Crystal, Case, Theory, Remark, Result
MoOBr3* → MoOBr2* + Br* on Mo(111), -, harmonic transition-state theory on r²SCAN+rVV10//rev-vdW-DF2, the same calculation in rev-vdW-DF2 missed its lab check on barriers, log10 k_f(200 °C) in s⁻¹ 12.2; log10 k_f(300 °C) in s⁻¹ 12.2; log10 k_f(400 °C) in s⁻¹ 12.2; log10 of the backward rate constant in site⁻¹ s⁻¹ at 300 °C and unit coverages -4.6
H-terminated Si(100)-(2×1) (one H per dimer atom), "band of the scissor of CH2 bonded to two C (mixed with the antisymmetric deformation of CH3 bonded to C; one mode per cell) at the reacting site after the step Si-H* + Si(nPr)Cl3 → Si-Si(nPr)Cl2* + HCl, 1.2 nm² cell", PBEsol, "not checked against measurements; the product may have lower forms; rough, from few k-points", per-cell infrared absorption intensity summed over x and y in the surface plane 26 km/mol
B2 LaZn, r2SCAN structure, r²SCAN + spin-orbit coupling + Boltzmann transport with a constant mean free path, the same calculation in r2SCAN missed its lab check; the lattice has imaginary phonons at 295 K in one or more functionals, "295 K Hall concentration (unsigned, from the mean Hall coefficient) 4.53 ×10²² cm⁻³; Hall mobility at 295 K divided by the mean free path in nm 1.12 cm² V⁻¹ s⁻¹"
"(Ca, Zr)-codoped w-AlN with Ca on 4.17% and Zr on 4.17% of cation sites", "stress-free, one quasi-random Al44Ca2Zr2N48 cell, single domain", r²SCAN+rVV10, not checked against measurements, elastic constant C11 364 GPa; elastic constant C12 141 GPa; elastic constant C13 116 GPa; elastic constant C33 327 GPa; elastic constant C44 110 GPa